formula & symmetry & case & functional & remark & result \\
\hline
rutile TiO2 & P42/mnm & Ir on Ti's site, charge +3, spin 1, about D2h symmetry, nucleus: Ti with 6 O at 1.91 to 2.09 Å, 3.65 Å from the atom with the most spin, mean of 4 alike & DD-PBE0 on HSE06 geometries & hardly checked against measurements for such a metal; the ground state is unsure & isotropic hyperfine parameter a for ⁴⁷Ti -0.89 MHz; dipolar hyperfine constant T for ⁴⁷Ti (A∥ = a_iso + 2T) -0.18 MHz \\
4H-SiC & - & defect pair of As at the Si position and Ti at the Si position, 4H polytype, charge 0, spin 1/2, on the hexagonal site of Si and the quasi-cubic site of Si, about Cs symmetry, nucleus: Ti with 4 C at 2.01 to 2.13 Å, part of the defect and with the most spin & DD-PBE0 on HSE06 geometries & transition-metal guests' couplings missed their lab check; much of the isotropic part may be the PAW potential's error; the orbital term is left out, and may be large & isotropic hyperfine parameter a for ⁴⁷Ti 25.4 MHz \\
HfZrO4 & Pc & Sr on Hf's site next to Ti on Hf's site, polar orthorhombic phase, Hf and Zr in alternate (001) planes, charge -1, spin 1/2, about C1 symmetry, nucleus: Ti with 6 O at 1.77 to 2.22 Å, part of the defect, 3.87 Å from the atom with the most spin & DD-PBE0 on HSE06 geometries & transition-metal guests' couplings missed their lab check; this charge is never the stable one & isotropic hyperfine parameter a for ⁴⁷Ti 0.01 MHz; dipolar hyperfine constant T for ⁴⁷Ti (A∥ = a_iso + 2T) -0.05 MHz \\
tetragonal SrTiO3 & - & Ag at the Ti position, charge -1, spin 1, about C1 symmetry, nucleus: Ti with 6 O at 1.84 to 2.06 Å, 3.9 Å from the atom with the most spin, mean of 3 alike & HSE06 hybrid DFT & hardly checked against measurements for such a metal; some of the distortion may be the host's own & isotropic hyperfine parameter a for ⁴⁷Ti -5.62 MHz; dipolar hyperfine constant T for ⁴⁷Ti (A∥ = a_iso + 2T) -0.96 MHz \\